DFT results

| Compound | Symmetry | System | Method | Remark | Result |
|---|---|---|---|---|---|
| monoclinic PtSi4Ti3 | #6 | - | MACE-MPA-0 (machine-learned potential) | - | B0 131 GPa |
| monoclinic ordered Cd0.625Zn0.375Te | #8 | - | Stillinger-Weber (force field) | - | mean atomic volume 32 Å³/atom |
| BiInSnTe4 | - | two-dimensional structure, -0.75% biaxial strain in its plane | DFT (PBE) | doubtful | ionization potential 4.8 eV |
| hexagonal Cu4Ge2Zr3 | #189 | +2% uniaxial strain along [1-100] | DFT (PBE) | - | mean density of states in a window of roughly ±0.2 eV centred on EF 0.388 states/eV per atom |
| monoclinic AgAlSSe | #9 | - | DFT (PBEsol) | - | average distance from the Al site to its 4 nearest neighbors 2.333 Å |
| hexagonal Si2TaTi | #187 | +1.12% shear strain between [11-20] and [0001] | DFT (PBEsol) | - | computed band gap 0.0 eV |
| trigonal AsGa3P2 | #156 | on the lattice of Al3P2As | DFT-LDA | - | mean distance to the closest neighbouring atom 2.363 Å; average distance from the Ga site to its 4 nearest neighbors 2.381 Å |
| tetragonal CdRbSb | #129 | +2.4% biaxial strain in the (001) plane, other dimensions held | PET-OMAD-S+D3(BJ) (machine-learned potential) | - | lowest optical phonon frequency at Γ (imaginary shown as negative) 38.59 cm^-1 |
| monoclinic N2OSiTi | #9 | +1.2% biaxial strain in the (010) plane | MACE-MPA-0 (machine-learned potential) | doubtful: it relaxed to a cell whose proportions differ from the given one's by over 8% | mean atomic volume 14 Å³/atom |
| trigonal ordered In0.25Sc0.25Al0.5N | #156 | +2% biaxial strain in the (10-10) plane | rVV10 | - | computed minimum direct band gap 1.274 eV |
| monoclinic InN4Y3 | #15 | - | DFT (PBE) | - | configurational energy relative to the ordered C2/m structure containing 42% unlike pairs -0.648 meV/atom |
| Sn4S3Se5 | Cm | Cm order with 33% unlike pairs | PBE+D3(BJ) | - | computed band gap 0.6 eV |